Simulation summary

Q: What does AM05 give for YScAlN3 (P3m1, trigonal) (remark: doubtful: the gap is so narrow that the bands may be inverted)?
A: The hole conductivity effective mass (directional harmonic mean) is 0.410 m_0.